First-principles data

crystal & symmetry & system & method & result \\
\hline
Ag$_{2}$HgGeS$_{2}$Te$_{2}$ & C2, #5 & uniaxial [010] strain of -1.5% & r²SCAN & elastic strain energy 0.450 meV/atom; axial stress under uniaxial loading (tensile positive) -0.346 GPa \\
CdN$_{6}$ & C2, #5 & uniaxial [100] strain of -1.2% & GGA-PBEsol & elastic strain energy 0.188 meV/atom; axial stress under uniaxial loading (tensile positive) -0.357 GPa \\
Ga$_{2}$AlBP$_{4}$ & P3m1, #156 & ε$_{biax}$ = +3% in the (10$\bar{1}$0) plane & PET-MAD-S 1.6 (machine-learned potential) & elastic strain energy 21.22 meV/atom; half-trace of the in-plane stress tensor (compression negative) 5.926 GPa \\
Al3GaC2O2 & Fmm2 & +0.8% uniaxial strain along [010] & DFT-LDA & elastic strain energy 0.510 meV/atom; axial stress under uniaxial loading (tensile positive) 1.833 GPa \\